First-principles data

When rhombohedral InNb₃P₆O₂₄ (#146) is calculated with HSE, the calculated minimum direct band gap is 4.64 eV and the calculated band gap with SOC is 4.59 eV.
We ran r²SCAN on monoclinic CoMg₂Y₂ (#15) and found that its product of resistivity and electron mean free path along the least favourable axis is 33.9 ×10⁻¹⁶ Ω m².
When hexagonal LaCa₂Si₆ (#191) is calculated with r²SCAN (remark: elastically unstable), the mass density is 3.42 g/cm^3.
When cubic Zn₄CrV (#216) is calculated with r²SCAN, the principal component of the electric field gradient at the vanadium site is 0.00 ×10²¹ V/m², the principal component of the electric field gradient at the chromium site is 0.00 ×10²¹ V/m², the principal component of the electric field gradient at the zinc site is 1.25 ×10²¹ V/m², the quadrupole asymmetry parameter for zinc is 0.00, the magnitude of the Zn quadrupole coupling constant is 3.68 MHz and the highest NQR transition frequency for Zn is 1.10 MHz.
When Cd3ZnO4 (P-43m) is calculated with r²SCAN + spin-orbit coupling, the split-off energy Δ_so is 0.045 eV, the valence-band spin splitting is 0.00 meV and the conduction-band spin splitting is 0.00 meV.
We ran r²SCAN on orthorhombic Sn₇Co₂La₃ (#65) and found that its bulk modulus B_0 is 74 GPa.
When monoclinic Mo₂RbPoO₈ (#15) is calculated with r²SCAN, the D(E_F) with spin-orbit interaction is 0.30 per eV per atom.
When orthorhombic Pt₃RhNi₂ (#65) is calculated with r²SCAN, the absolute local spin moment on Ni including SOC is 0.97 μ_B, the absolute local spin moment on Rh including SOC is 0.89 μ_B, the absolute local spin moment on Pt including SOC is 0.40 μ_B and the total spin moment (SOC included) is 3.84 μB per formula unit.